Calculated properties

BiSbS3, 2D sheet by PBE (remark: doubtful) -> orientationally averaged effective hole mass (harmonic average) 0.694 m0
WReS4, 2D sheet by r2SCAN -> density of states within about 0.2 eV of the Fermi energy 0.245 states/eV per atom
SnSi3Ge4 (P-43m, #215), -2% biaxial strain parallel to (001) by GFN1-xTB (tight binding) -> lowest ω_opt(Γ) (< 0 if imaginary) 45.07 cm⁻¹
Co6ZrSiGe5 (P6mm), -1.5% biaxial strain in the (0001) plane by LDA -> calculated band-gap energy 0.00 eV
SrEuAl8 (Cmmm, #65), -1.5% biaxial strain parallel to (001) by PBE -> a-axis lattice constant 6.131 Å, length of lattice vector b 11.06 Å, c-axis length 6.301 Å, ρ_calc 3.539 g/cm^3, avg. NN distance rNN 2.744 Å, minimum distance from Eu to its nearest neighbors 3.319 Å
In6Se7 (P21/m, #11), uniaxially strained by -2% along [100] by r2SCAN -> maximum distance from Se to its first-shell neighbors 3.159 Å, average lateral strain 0.621 %
CsNaCl2 (Cmcm, #63) by revPBE+D3(BJ) -> orientationally averaged effective hole mass (harmonic average) 1.786 m0
HfZrNi2Sn2 (R3m, #160) by LDA -> volume 17.9 Å3/atom